Computed values

C11H14N4O2 in P1 was studied in r²SCAN+rVV10, where its hole effective mass at 2 degrees from the crystallographic a direction equals 4.0 m0.
Within r²SCAN+rVV10, OF2 (oxygen difluoride) in Pnma is found to have a hole effective mass along the b axis of 2.6 m0, an a-axis hole effective mass of 13 m0 and a hole effective mass along [001] of 16 m0.
PON in Cc was studied in r2SCAN, where its m* of holes at 6° from the c-axis equals 1.2 m0, its hole effective mass along the b axis equals 4.3 m0 and its hole eff. mass (6° from bc-plane normal) equals 8.2 m0.
K2NdP5O15 in Cc was studied in r2SCAN, where its hole effective mass along the b axis equals 30 m0 and its hole effective mass at 2 degrees from the crystallographic a direction equals 41 m0.
Zn3(HPO4)(SeO3)2·H2O in P-1 was studied in r2SCAN, where its hole effective mass at 8° from [1−1−1] equals 1.4 m0, its hole effective mass at 22° from [11−1] equals 2.9 m0 and its hole effective mass at 13° from [1−11] equals 15 m0.
CsNaLiSb in P21/m was studied in r²SCAN+rVV10, where its hole effective mass along the b axis equals 0.25 m0, its hole effective mass along [001] equals 1.8 m0 and its effective hole mass mh along the reciprocal axis a* equals 12 m0.
La4Au2O9 in Pbcn was studied in r2SCAN, where its hole effective mass along [001] equals 2.2 m0, its a-axis hole effective mass equals 2.4 m0 and its hole effective mass along the b axis equals 16 m0.
Ni5GeO4(BO3)2 in Pmc21 was studied in r²SCAN+U, where its a-axis hole effective mass equals 1.1 m0.
Within r²SCAN+U, Mg2TaMoO6 in P21/m is found to have a hole effective mass along the b axis of 2.3 m0, a mh at 12° to the (001) plane normal of 6.9 m0 and a hole effective mass at 12 degrees from the crystallographic a direction of 20 m0.
Within r²SCAN+rVV10, Cs3As (cesium arsenide) in P63cm is found to have a hole effective mass mh* in the (001) plane of 3.7 m0 and a hole effective mass along [001] of 3.2 m0.
Within r2SCAN, LiAsF6 (lithium hexafluoroarsenate) in R-3 is found to have a hole effective mass mh* in the (001) plane of 26 m0 and a hole effective mass along [001] of 27 m0.
Within r2SCAN, InAs3O9 in Cc is found to have a hole effective mass at 18 degrees from the crystallographic a direction of 2.2 m0, a hole effective mass along the b axis of 7.0 m0 and a mh at 18° to the (001) plane normal of 8.4 m0.
Sr3SbBO3 in P63/mmc was studied in r2SCAN, where its hole effective mass mh* in the (001) plane equals 3.1 m0 and its hole effective mass along [001] equals 5.0 m0.
Cs3CdH5 in I4/mcm was studied in r2SCAN, where its hole effective mass mh* in the (001) plane equals 0.97 m0 and its hole effective mass along [001] equals 0.85 m0.
C16H26Cl2N2O16 in P-1 was studied in r²SCAN+rVV10, where its hole effective mass at 3 degrees from the crystallographic a direction equals 2.2 m0 and its effective mass of holes at 15° to the ac-plane normal equals 34 m0.
Within r²SCAN+rVV10, Rb2AcScS4 in P2/m is found to have a hole effective mass at 7 degrees from the crystallographic a direction of 0.47 m0, a hole effective mass along the b axis of 1.4 m0 and a mh at 7° to the (001) plane normal of 3.8 m0.
Within r²SCAN+rVV10, CsNaHfS3 in Cmcm is found to have a hole effective mass along [001] of 0.60 m0, a hole effective mass along the b axis of 2.1 m0 and an a-axis hole effective mass of 14 m0.
Within r²SCAN+U, Ni2Ge3O8 in C2/m is found to have a hole effective mass along the b axis of 1.4 m0 and a hole eff. mass (22° from bc-plane normal) of 41 m0.
Within r2SCAN, TbP5O14 in P21/c is found to have a hole effective mass along the b axis of 19 m0 and a m* of holes at 4° from the c-axis of 22 m0.
TlCaCo2Cl8 in P-1 was studied in r²SCAN+U+rVV10, where its effective mass of holes at 10° to the b-axis equals 5.0 m0, its mh at 7° to the (001) plane normal equals 6.2 m0 and its hole eff. mass (19° from bc-plane normal) equals 21 m0.
Within r2SCAN, NaPbCuO4 in Imma is found to have an a-axis hole effective mass of 0.65 m0 and a hole effective mass along the b axis of 2.5 m0.
Within r2SCAN, Ca2MgMoO6 in C2/m is found to have a hole effective mass along [001] of 1.5 m0, a hole effective mass along the b axis of 1.6 m0 and an effective hole mass mh along the reciprocal axis a* of 14 m0.
NaBi3O4Cl2 in Amm2 was studied in r2SCAN, where its hole effective mass along the b axis equals 1.3 m0, its hole effective mass along [001] equals 4.5 m0 and its a-axis hole effective mass equals 4.7 m0.
Within r2SCAN, LaP5 (lanthanum pentaphosphide) in P21/m is found to have a m* of holes at 6° from the c-axis of 0.48 m0, a hole effective mass along the b axis of 0.59 m0 and a hole eff. mass (6° from bc-plane normal) of 4.2 m0.